First-principles data

orthorhombic Bi2S2Se (Pnma) | r2SCAN+rVV10 | net moment 0.0 μB/atom
trigonal O15Sb4Zn5 (P3c1) | DFT-r2SCAN | shear modulus 76 GPa | Young's modulus 201 GPa
LuRh (Pm-3m), (221) surface | DFT-r2SCAN | work function 3.3 eV
rhombohedral HfLu2S6Sn (R3) | r2SCAN+rVV10 | density 5.94 g/cm³ | energy above competing phases 69 meV/atom | cohesive energy 5.53 eV/atom
tetragonal GaSc2Si2 (P4/mbm) | DFT-r2SCAN | shear modulus 64 GPa | Young's modulus 158 GPa
rhombohedral Co2Pt3 (R-3m) | DFT-r2SCAN | net moment 0.0 μB/atom
orthorhombic Cs5Ga18Ge10La12 (Pmm2) | r2SCAN+rVV10 | share of the equilibrium shape on its main form of face 85 % | flatness of the equilibrium shape 8.69
tetragonal IO3TeY3 (P4/nmm) | DFT-r2SCAN | energy of formation -3.2 eV/atom
TlAg3CdTiO6 (P-6c2) | DFT-HSE06 | theoretical least direct gap 2.01 eV | theoretical band gap with spin-orbit coupling 1.96 eV | density 7.36 g/cm³ | energy above competing phases 38 meV/atom
rhombohedral BNTi2 (R-3m) | DFT-r2SCAN | bulk modulus 230 GPa
monoclinic dicalcium diphosphate (11-1) (C2/c) | r2SCAN+rVV10 | semilocal ionisation energy 6.69 eV | semilocal electron affinity 0.67 eV
cubic Bi3O11Pd3 (Pn-3) | DFT-r2SCAN (remark: the magnetic order is undecided) | net moment 0.0 μB/atom
orthorhombic HfO6Pb2 (Pbcn) | r2SCAN+rVV10 | bulk modulus 146 GPa
tetragonal Mg5Mo6O15 (I-4m2) | r2SCAN, at 0 K, by one route | spontaneous polarisation 0 μC/cm²
LaGdSiO5 (P21/c) | r2SCAN+U ΔSCF, scaled to measurement | energy of Ce³⁺'s lowest 4f-5d absorption 3.68 eV | energy of Ce³⁺'s 5d-4f emission 3.05 eV
NaLu6Pt7 (R-3), (3-2-12) surface | DFT-r2SCAN | surface energy 1.2 J/m2